First-principles data

With r2SCAN meta-GGA, we obtain for Ga_Si near the Si3N4/Al0.25Ga0.75N heterointerface on the polar faces (2.8 Å into the amorphous Si3N4 from interface 2, the N face, (000-1), of Al0.25Ga0.75N against Si3N4, at a site bonded to 4 N) (remark: one site in one model; shallow levels aren't counted) an equilibrium charge state with EF = E_VBM of Al0.25Ga0.75N of 1 e and a most stable defect charge when the Fermi energy is at the bottom of the Al0.25Ga0.75N conduction band of -1 e.